Computed values

crystal & case & functional & remark & quadrupole coupling C_Q of ¹⁷O [MHz] \\
\hline
InGaZnO$_{4}$ (amorphous) & O atom (bonded to 1 In and 2 Zn; to 1 In and 3 Zn without the defect; 3.69 Å from the defect) at an O vacancy (charge +2; the missing O was bonded to 1 In, 1 Ga and 1 Zn; nearest metals In at 1.7 Å, Zn at 2.1 Å, Zn at 3.0 Å, Ga at 3.1 Å and Ga at 3.4 Å) & HSE06 on r²SCAN geometries & such values missed their lab check; a learned potential made the glass; includes a lasting rearrangement of the glass & 3.32 \\